First-principles data

According to GGA-PBE, a neutral vacancy on the P sublattice (next to 4 Nb and 2 Ta) in orthorhombic ordered Ta0.5Nb0.5P in Imm2, orthorhombic (under -2% of biaxial strain in the (001) plane ({001} on the underlying tetragonal axes), 36-atom cell) has a calculated HOMO-LUMO energy gap ΔEHL of 0.000 eV.